Computed values

| Crystal | Space group | Case | Functional | Remark | Result |
|---|---|---|---|---|---|
| Nb₅Pd | Cmmm, orthorhombic | -2% biaxial strain parallel to (010) | PET-OMat-S (machine-learned potential) | - | lowest optical phonon at the zone centre (negative if imaginary) 110.3 cm⁻¹ |
| Ti2Pt2GeSi | R3m | - | LDA | - | calculated smallest direct gap 1.131 eV |
| AlInP₂ | Cm, monoclinic | - | LDA | - | formation energy -0.39 eV per atom |
| LaSnSbS₆ | P312, trigonal | - | r2SCAN | - | density 4.135 g/cm³; mean distance to the nearest neighbour 2.559 Å; lattice constant a 6.462 Å; lattice constant c 6.349 Å; mean distance from the S site to its 2 nearest neighbours 2.526 Å |
| W₄CuAl₅ | P4/mmm, tetragonal | - | PET-OMat-S (machine-learned potential) | - | formation energy 0.15 eV per atom |
| Nb4ZnSnC2 | P-6m2 | - | LDA | - | volume 14.8 Å³ per atom |
| Pt2Te | P63/mmc | - | r2SCAN | - | formation energy -0.19 eV per atom |
| ZnSnCl₆ | R3̄, rhombohedral | - | HSE06 | - | electron effective mass 0.53 electron masses |
| AgTlInAlF₆ | F4̄3m, cubic | - | rMS-RPBEl | doubtful: the cell and its end members may not have kept one structure | energy of mixing from AgTl2AlF6 and AgIn2AlF6 in the Fm-3m structure -0.010 meV/atom |
| GeSi₄C₅ | Imm2, orthorhombic | - | HSE06 | - | calculated band gap 2.21 eV |
| Ba₂HfSe₄ | I4/mmm, tetragonal | - | OFR2 | - | hole mass (harmonic mean over directions) 0.764 m_e |
| HgZn₂CdSSe₃ | Cm, monoclinic | +1.5% (001) biaxial strain, out-of-plane dimension fixed | HSE06 | - | lowest optical phonon at the zone centre (negative if imaginary) 32.33 cm⁻¹ |
| CaIn₂SnO₆ | R3, rhombohedral | +0.75% biaxial strain parallel to (101̄0) | PBEsol | without LO-TO splitting | highest zone-center phonon 587 cm⁻¹ |
| In₄GaP₅ | I4̄, tetragonal | ε_[100] = -1.5%, uniaxial | MACE-MPA-0 (machine-learned potential) | - | lowest optical phonon at the zone centre (negative if imaginary) 74.71 cm⁻¹ |
| MgCd₄O₅ | I4̄, tetragonal | - | PBEsol0+SOC | - | calculated smallest direct gap 2.224 eV; shear modulus (Hill average) 24.57 GPa; Young's modulus (Hill average) 68.97 GPa; elastic constant C11 143.7 GPa; elastic constant C12 99.94 GPa; elastic constant C13 111.8 GPa |
| SrThI₆ | R3̄, rhombohedral | - | PBEsol | doubtful | hole mass (harmonic mean over directions) 1.188 m_e |